Relaxed structures from a DFT study of Mn on Si's site at the 30° Shockley partial in Si (Fd-3m)

They can include metastable forms and reference structures, such as a clean host or a free molecule. Learned potentials proposed many of the starting structures, and made any amorphous part.

The defect in the dipole's cell (MnSi575, net moment 3 μB), relaxed in r2SCAN:
576
Lattice="20.5541 -18.8822 0.9265 19.5229 18.8822 -0.7957 0 0 15.3992" pbc="T T T"
Si 11.991 9.033 -0.316
Si 27.57 9.815 -0.262
Si 25.386 6.665 -0.165
Si 25.364 9.015 -0.181
Si 14.23 9.814 -0.205
Si 14.253 12.183 -0.188
Si 16.551 3.534 -0.08
Si 23.233 3.528 -0.057
Si 16.499 5.89 -0.149
Si 23.175 5.881 -0.118
Si 18.725 6.669 -0.119
Si 18.706 9.025 -0.139
Si 20.93 9.807 -0.133
Si 20.938 12.164 -0.108
Si 23.158 12.948 -0.133
Si 16.496 12.957 -0.121
Si 16.552 15.317 -0.053
Si 23.192 15.305 -0.07
Si 21.023 2.74 -0.036
Si 18.796 16.107 -0.024
Si 12.379 -0.412 0.142
Si 18.917 -0.397 0.089
Si 14.55 0.389 0.072
Si 21.123 0.387 0.076
Si 12.422 -2.78 0.266
Si 25.779 -2.731 0.271
Si 28.089 -6.653 0.41
Si 10.288 -6.037 0.433
Si 10.284 -3.728 0.434
Si 30.32 -5.826 0.512
Si 30.334 -3.431 0.457
Si 8.05 -6.733 0.555
Si 5.877 -2.774 0.668
Si 32.605 -2.705 0.772
Si 5.95 -0.393 0.844
Si 3.785 0.409 0.934
Si 32.796 -0.328 0.99
Si 39.528 -0.406 1.069
Si 37.329 0.401 1.113
Si 4.064 2.764 1.158
Si 6.332 3.53 1.24
Si 6.376 5.895 1.318
Si 33.116 3.606 1.397
Si 33.132 5.947 1.461
Si 8.625 6.649 1.519
Si 30.95 2.749 1.595
Si 28.707 6.697 1.612
Si 28.693 9.04 1.634
Si 10.873 9.844 1.581
Si 9.185 -0.625 1.715
Si 10.95 2.694 1.681
Si 13.135 5.881 1.682
Si 26.509 5.885 1.748
Si 15.355 9.034 1.734
Si 13.174 3.517 1.764
Si 26.562 3.531 1.811
Si 19.843 5.881 1.815
Si 15.366 6.671 1.76
Si 22.061 6.663 1.806
Si 22.038 9.016 1.788
Si 17.588 9.811 1.782
Si 24.254 9.797 1.752
Si 24.254 12.146 1.773
Si 17.604 12.171 1.806
Si 19.835 12.954 1.825
Si 17.681 2.744 1.867
Si 24.358 2.743 1.868
Si 19.899 3.526 1.876
Si 19.884 15.311 1.893
Si 22.111 16.106 1.878
Si 15.598 -0.4 2.045
Si 22.28 -0.4 1.989
Si 11.244 0.367 2.038
Si 17.803 0.391 2.01
Si 24.487 0.39 1.962
Si 17.962 -16.112 2.082
Si 20.19 -15.318 2.07
Si 20.241 -12.959 2.145
Si 20.181 -3.534 2.118
Si 15.726 -2.754 2.13
Si 22.4 -2.752 2.127
Si 29.031 -0.263 2.102
Si 15.823 -12.16 2.192
Si 22.472 -12.173 2.164
Si 15.822 -9.81 2.223
Si 22.492 -9.811 2.196
Si 18.038 -9.026 2.189
Si 24.726 -9.028 2.246
Si 18.016 -6.673 2.179
Si 24.723 -6.66 2.228
Si 13.57 -5.908 2.241
Si 20.234 -5.889 2.171
Si 13.527 -3.554 2.192
Si 26.938 -3.483 2.234
Si 11.388 -9.07 2.344
Si 26.959 -5.861 2.309
Si 9.169 -2.886 2.326
Si 29.18 -2.645 2.332
Si 29.199 -9.85 2.405
Si 11.375 -6.731 2.368
Si 31.442 -6.654 2.468
Si 6.943 -5.96 2.498
Si 6.961 -3.621 2.543
Si 33.686 -5.89 2.646
Mn 31.264 0.542 2.589
Si 33.724 -3.518 2.709
Si 7.254 0.365 2.693
Si 35.989 -2.769 2.801
Si 2.714 -0.407 2.852
Si 0.523 0.4 2.899
Si 36.167 -0.406 3.001
Si 33.967 0.429 3.035
Si 7.478 2.706 3.148
Si 34.185 2.79 3.289
Si 32.024 6.7 3.411
Si 9.748 3.433 3.537
Si 29.827 3.615 3.518
Si 9.752 5.826 3.478
Si 29.802 5.952 3.524
Si 11.991 9.033 3.534
Si 11.987 6.651 3.58
Si 14.227 9.822 3.644
Si 27.584 9.803 3.582
Si 14.319 2.736 3.731
Si 27.66 2.747 3.744
Si 16.494 5.885 3.701
Si 23.184 5.88 3.729
Si 18.721 6.666 3.73
Si 25.396 6.669 3.678
Si 18.706 9.024 3.709
Si 25.37 9.019 3.666
Si 20.93 9.807 3.715
Si 14.245 12.195 3.66
Si 20.944 12.164 3.738
Si 23.167 12.949 3.713
Si 16.489 12.961 3.729
Si 21.029 2.741 3.81
Si 16.545 3.527 3.771
Si 23.238 3.526 3.787
Si 16.538 15.322 3.801
Si 23.214 15.307 3.774
Si 18.78 16.109 3.827
Si 18.958 -0.396 3.926
Si 25.518 -0.397 3.939
Si 21.163 0.388 3.91
Si 27.699 0.383 3.913
Si 21.274 -16.115 3.987
Si 16.879 -15.311 4.031
Si 23.517 -15.321 4.016
Si 19.057 -2.75 4.032
Si 12.227 -0.429 4.047
Si 14.44 0.386 3.952
Si 16.913 -12.956 4.102
Si 23.575 -12.961 4.092
Si 19.134 -12.172 4.079
Si 19.144 -9.815 4.111
Si 21.368 -9.033 4.117
Si 21.35 -6.677 4.105
Si 16.902 -5.894 4.105
Si 23.576 -5.897 4.136
Si 16.849 -3.541 4.054
Si 23.528 -3.542 4.074
Si 12.416 -2.776 4.122
Si 25.746 -2.743 4.118
Si 25.817 -12.187 4.16
Si 12.506 -9.847 4.238
Si 25.843 -9.819 4.184
Si 14.71 -9.036 4.159
Si 14.692 -6.685 4.153
Si 28.082 -9.038 4.302
Si 28.09 -6.657 4.26
Si 10.245 -5.918 4.289
Si 10.226 -3.557 4.297
Si 30.335 -3.452 4.308
Si 8.047 -6.731 4.404
Si 30.327 -5.84 4.362
Si 5.918 -2.794 4.509
Si 32.611 -2.725 4.64
Si 6.131 -0.432 4.631
Si 3.923 0.391 4.736
Si 39.455 -0.402 4.923
Si 32.884 -0.383 5
Si 37.247 0.402 4.975
Si 30.781 0.573 5.004
Si 4.083 2.755 4.996
Si 6.346 3.52 5.073
Si 6.385 5.889 5.159
Si 33.117 3.604 5.252
Si 33.129 5.942 5.318
Si 30.914 2.853 5.427
Si 8.63 6.647 5.364
Si 10.874 9.843 5.433
Si 10.924 2.68 5.545
Si 13.127 5.87 5.535
Si 28.707 6.69 5.487
Si 28.694 9.034 5.492
Si 13.16 3.502 5.618
Si 26.502 5.894 5.602
Si 15.361 6.664 5.608
Si 15.353 9.029 5.579
Si 22.038 9.015 5.636
Si 17.588 9.808 5.628
Si 24.254 9.794 5.6
Si 24.25 12.143 5.626
Si 17.607 12.168 5.649
Si 17.686 2.745 5.713
Si 24.346 2.744 5.724
Si 19.902 3.527 5.722
Si 26.545 3.544 5.657
Si 19.846 5.881 5.661
Si 22.063 6.662 5.651
Si 19.838 12.953 5.668
Si 19.891 15.311 5.731
Si 22.12 16.107 5.715
Si 15.633 -0.401 5.85
Si 28.863 -0.404 5.838
Si 17.829 0.392 5.831
Si 17.945 -16.116 5.941
Si 20.176 -15.321 5.925
Si 22.242 -0.402 5.872
Si 24.436 0.391 5.859
Si 20.231 -12.963 5.997
Si 15.818 -12.16 6.043
Si 22.461 -12.177 6.016
Si 22.482 -9.818 6.046
Si 18.036 -9.028 6.041
Si 18.012 -6.674 6.033
Si 20.23 -5.892 6.024
Si 13.534 -3.558 6.04
Si 20.176 -3.537 5.97
Si 15.731 -2.755 5.971
Si 22.392 -2.755 5.98
Si 11.093 0.348 5.988
Si 15.819 -9.811 6.075
Si 24.716 -9.04 6.097
Si 24.706 -6.679 6.077
Si 13.575 -5.911 6.082
Si 26.899 -3.53 6.08
Si 11.388 -9.075 6.167
Si 11.379 -6.737 6.168
Si 26.937 -5.892 6.156
Si 29.131 -2.726 6.169
Si 29.2 -9.851 6.253
Si 31.443 -6.656 6.323
Si 9.145 -2.876 6.303
Si 6.938 -5.963 6.351
Si 6.944 -3.626 6.42
Si 33.687 -5.889 6.508
Si 33.727 -3.517 6.583
Si 2.763 -0.404 6.638
Si 7.094 0.393 6.643
Si 35.991 -2.761 6.663
Si 0.564 0.399 6.693
Si 36.147 -0.397 6.909
Si 9.143 -0.623 6.957
Si 33.943 0.431 6.993
Si 7.449 2.724 7.017
Si 34.16 2.788 7.155
Si 9.746 5.831 7.332
Si 32.023 6.717 7.267
Si 9.733 3.442 7.392
Si 29.834 3.57 7.407
Si 29.819 5.92 7.398
Si 11.984 6.65 7.43
Si 11.992 9.03 7.383
Si 27.572 9.811 7.426
Si 16.5 5.89 7.549
Si 25.385 6.669 7.531
Si 25.364 9.017 7.517
Si 14.232 9.813 7.491
Si 14.257 12.182 7.506
Si 14.333 2.737 7.577
Si 27.651 2.765 7.584
Si 16.552 3.533 7.619
Si 23.228 3.529 7.641
Si 23.174 5.882 7.581
Si 18.726 6.668 7.579
Si 18.707 9.025 7.558
Si 20.931 9.806 7.564
Si 20.939 12.163 7.587
Si 23.159 12.947 7.563
Si 16.501 12.954 7.575
Si 16.56 15.313 7.642
Si 23.194 15.304 7.625
Si 27.778 0.415 7.739
Si 21.02 2.741 7.663
Si 18.802 16.106 7.672
Si 21.286 -16.117 7.827
Si 12.381 -0.412 7.842
Si 18.914 -0.397 7.791
Si 25.587 -0.4 7.781
Si 14.554 0.389 7.772
Si 21.117 0.387 7.778
Si 16.862 -15.315 7.889
Si 23.527 -15.325 7.854
Si 23.579 -12.966 7.935
Si 19.129 -12.174 7.93
Si 16.841 -3.537 7.907
Si 23.525 -3.54 7.925
Si 19.05 -2.751 7.884
Si 16.907 -12.958 7.955
Si 25.822 -12.195 8.004
Si 19.144 -9.817 7.961
Si 25.843 -9.826 8.032
Si 14.706 -9.033 8.011
Si 21.367 -9.034 7.969
Si 14.682 -6.683 8.006
Si 21.351 -6.677 7.956
Si 16.893 -5.891 7.957
Si 23.576 -5.897 7.987
Si 12.423 -2.78 7.965
Si 25.748 -2.751 7.97
Si 12.492 -9.819 8.09
Si 28.084 -6.663 8.11
Si 10.289 -6.038 8.131
Si 10.284 -3.729 8.133
Si 28.081 -9.043 8.152
Si 8.051 -6.737 8.248
Si 30.32 -5.842 8.213
Si 30.323 -3.453 8.163
Si 5.878 -2.776 8.364
Si 32.595 -2.713 8.51
Si 5.95 -0.394 8.535
Si 3.786 0.409 8.621
Si 39.555 -0.408 8.748
Si 37.366 0.399 8.79
Si 32.807 -0.367 8.929
Si 4.065 2.763 8.854
Si 6.333 3.529 8.939
Si 6.377 5.894 9.017
Si 33.113 3.612 9.121
Si 33.132 5.949 9.17
Si 8.626 6.647 9.219
Si 28.694 6.728 9.318
Si 28.686 9.062 9.335
Si 10.875 9.839 9.281
Si 9.182 -0.625 9.413
Si 10.95 2.694 9.38
Si 30.906 2.876 9.357
Si 13.136 5.88 9.382
Si 26.502 5.899 9.45
Si 15.357 9.031 9.431
Si 13.174 3.517 9.464
Si 26.544 3.546 9.511
Si 19.844 5.882 9.515
Si 15.367 6.669 9.457
Si 22.062 6.664 9.506
Si 22.038 9.017 9.488
Si 17.59 9.809 9.48
Si 24.255 9.798 9.451
Si 24.254 12.147 9.472
Si 17.609 12.168 9.502
Si 19.838 12.952 9.522
Si 17.682 2.745 9.568
Si 24.347 2.745 9.57
Si 19.9 3.527 9.577
Si 19.891 15.309 9.588
Si 22.116 16.105 9.575
Si 15.601 -0.399 9.747
Si 22.259 -0.401 9.704
Si 28.82 -0.379 9.705
Si 11.243 0.367 9.737
Si 17.807 0.392 9.715
Si 24.457 0.391 9.685
Si 17.968 -16.116 9.781
Si 20.192 -15.318 9.768
Si 20.24 -12.961 9.843
Si 20.177 -3.536 9.82
Si 15.727 -2.753 9.83
Si 22.393 -2.753 9.831
Si 15.821 -12.156 9.896
Si 22.47 -12.178 9.863
Si 15.821 -9.807 9.924
Si 22.486 -9.819 9.895
Si 18.037 -9.025 9.889
Si 24.718 -9.04 9.945
Si 18.015 -6.673 9.879
Si 24.707 -6.679 9.927
Si 13.571 -5.905 9.94
Si 20.231 -5.89 9.873
Si 13.528 -3.552 9.892
Si 26.898 -3.528 9.933
Si 11.387 -9.064 10.045
Si 26.938 -5.891 10.008
Si 9.169 -2.886 10.024
Si 29.123 -2.708 10.02
Si 30.89 0.614 9.958
Si 29.2 -9.852 10.105
Si 11.376 -6.726 10.068
Si 31.45 -6.661 10.168
Si 6.944 -5.963 10.194
Si 6.961 -3.623 10.24
Si 33.699 -5.905 10.348
Si 33.748 -3.541 10.412
Si 7.249 0.364 10.391
Si 36.016 -2.773 10.499
Si 2.729 -0.408 10.543
Si 0.546 0.4 10.585
Si 36.297 -0.418 10.704
Si 34.133 0.389 10.76
Si 7.476 2.705 10.848
Si 34.206 2.767 10.987
Si 32.029 6.719 11.116
Si 9.747 3.432 11.236
Si 29.797 3.718 11.248
Si 9.752 5.825 11.178
Si 29.79 6.026 11.245
Si 11.992 9.031 11.235
Si 11.987 6.65 11.28
Si 14.231 9.813 11.344
Si 27.581 9.811 11.289
Si 14.319 2.737 11.431
Si 27.658 2.771 11.434
Si 16.494 5.886 11.401
Si 23.182 5.883 11.432
Si 18.721 6.667 11.431
Si 25.393 6.675 11.383
Si 18.706 9.025 11.41
Si 25.368 9.024 11.368
Si 20.931 9.807 11.415
Si 14.255 12.181 11.36
Si 20.944 12.165 11.439
Si 23.168 12.95 11.414
Si 16.497 12.952 11.429
Si 21.029 2.743 11.514
Si 16.545 3.528 11.471
Si 23.238 3.529 11.494
Si 16.554 15.31 11.497
Si 23.214 15.308 11.475
Si 18.794 16.105 11.525
Si 18.96 -0.393 11.636
Si 25.535 -0.395 11.647
Si 21.166 0.391 11.629
Si 27.709 0.406 11.606
Si 21.282 -16.114 11.683
Si 16.888 -15.311 11.728
Si 23.522 -15.32 11.714
Si 19.059 -2.748 11.735
Si 12.225 -0.428 11.747
Si 14.438 0.387 11.652
Si 16.92 -12.955 11.8
Si 23.578 -12.961 11.791
Si 19.139 -12.169 11.777
Si 19.147 -9.813 11.81
Si 21.37 -9.031 11.817
Si 21.351 -6.674 11.806
Si 16.904 -5.89 11.806
Si 23.577 -5.895 11.837
Si 16.85 -3.537 11.756
Si 23.528 -3.539 11.777
Si 12.415 -2.775 11.822
Si 25.748 -2.744 11.823
Si 25.819 -12.186 11.859
Si 12.51 -9.832 11.939
Si 25.844 -9.818 11.884
Si 14.714 -9.026 11.859
Si 14.694 -6.678 11.854
Si 28.084 -9.038 12.002
Si 28.093 -6.658 11.958
Si 10.244 -5.915 11.989
Si 10.224 -3.554 11.997
Si 30.346 -3.45 11.999
Si 8.045 -6.725 12.107
Si 30.331 -5.838 12.054
Si 5.918 -2.796 12.209
Si 32.637 -2.736 12.331
Si 6.128 -0.433 12.333
Si 3.919 0.39 12.441
Si 30.955 0.608 12.421
Si 39.521 -0.409 12.625
Si 33.017 -0.403 12.656
Si 37.342 0.401 12.668
Si 4.083 2.755 12.697
Si 6.346 3.52 12.774
Si 33.144 3.615 12.936
Si 6.385 5.889 12.859
Si 33.145 5.953 13.012
Si 30.946 2.862 13.069
Si 8.631 6.648 13.064
Si 10.874 9.847 13.132
Si 10.922 2.68 13.245
Si 13.126 5.87 13.236
Si 28.702 6.714 13.211
Si 28.69 9.053 13.207
Si 13.158 3.502 13.318
Si 26.503 5.897 13.305
Si 15.36 6.663 13.31
Si 15.354 9.027 13.282
Si 22.037 9.016 13.338
Si 17.588 9.807 13.331
Si 24.253 9.796 13.303
Si 24.249 12.144 13.329
Si 17.685 2.747 13.415
Si 24.355 2.745 13.428
Si 19.902 3.528 13.425
Si 26.552 3.546 13.36
Si 19.845 5.883 13.363
Si 22.062 6.664 13.354
Si 17.608 12.167 13.354
Si 19.839 12.953 13.371
Si 19.892 15.311 13.436
Si 22.121 16.107 13.419
Si 29.021 -0.343 13.454
Si 17.825 0.394 13.534
Si 17.967 -16.113 13.634
Si 20.191 -15.314 13.622
Si 15.63 -0.4 13.551
Si 22.276 -0.396 13.584
Si 24.484 0.394 13.582
Si 20.24 -12.957 13.695
Si 15.831 -12.15 13.739
Si 22.469 -12.17 13.716
Si 22.49 -9.81 13.746
Si 18.042 -9.021 13.741
Si 18.017 -6.669 13.733
Si 20.235 -5.886 13.725
Si 13.534 -3.556 13.74
Si 20.182 -3.532 13.672
Si 15.731 -2.754 13.672
Si 22.4 -2.75 13.685
Si 11.09 0.348 13.688
Si 15.826 -9.802 13.774
Si 24.723 -9.029 13.797
Si 24.718 -6.666 13.776
Si 13.575 -5.908 13.783
Si 26.927 -3.505 13.778
Si 11.388 -9.067 13.868
Si 11.378 -6.73 13.868
Si 26.953 -5.873 13.853
Si 29.164 -2.683 13.851
Si 29.201 -9.85 13.954
Si 31.444 -6.65 14.022
Si 9.143 -2.875 14.004
Si 6.936 -5.962 14.055
Si 6.943 -3.624 14.123
Si 33.694 -5.902 14.204
Si 33.741 -3.536 14.268
Si 7.091 0.393 14.347
Si 36.004 -2.769 14.352
Si 2.767 -0.404 14.354
Si 0.57 0.399 14.416
Si 36.231 -0.41 14.571
Si 34.06 0.431 14.609
Si 9.141 -0.622 14.659
Si 7.448 2.723 14.718
Si 34.188 2.791 14.837
Si 9.745 5.831 15.032
Si 32.032 6.719 14.958
Si 9.732 3.442 15.092
Si 29.872 3.528 15.08
Si 29.841 5.895 15.089
Si 11.983 6.652 15.13
Si 14.331 2.737 15.277
Si 27.678 2.762 15.276
Si 27.957 0.43 15.447
Si 21.288 -16.115 15.53
Si 25.709 -0.379 15.487
Si 16.881 -15.306 15.578
Si 23.529 -15.323 15.556
Si 23.581 -12.963 15.636
Si 19.139 -12.166 15.629
Si 16.842 -3.536 15.606
Si 23.548 -3.524 15.625
Si 19.05 -2.75 15.584
Si 16.918 -12.951 15.65
Si 25.824 -12.191 15.705
Si 19.151 -9.81 15.661
Si 25.846 -9.821 15.732
Si 14.709 -9.032 15.709
Si 21.375 -9.025 15.668
Si 14.683 -6.682 15.706
Si 21.362 -6.667 15.656
Si 16.894 -5.89 15.656
Si 23.591 -5.883 15.686
Si 12.495 -9.817 15.787
Si 28.083 -9.036 15.852
